Calculated properties

GaP(001) surface [#136], film 3.8 angstroms in thickness
functional: PET-OMat-S (machine-learned potential)
surface energy γ: 0.6 J/m^2
expt.: GaP (zinc-blende, F-43m): surface energy = 1.9 J/m² ((110) face)

CaScPt2Al(100) surface [#119], film 6.2 angstroms in thickness
functional: rev-vdW-DF2
remark: doubtful: it includes the strain energy of another functional's geometry
surface energy γ: 1.3 J/m^2

WAlO4 [Cmmm], (010) surface, 6.6 Å film
functional: hybrid DFT (HSE06)
remark: doubtful: it includes the strain energy of another functional's geometry
surface energy γ: 0.8 J/m^2

NiAg2Zn5(100) surface [#139], film 8.0 angstroms in thickness
functional: DFT (r2SCAN)
surface energy γ: 1.1 J/m^2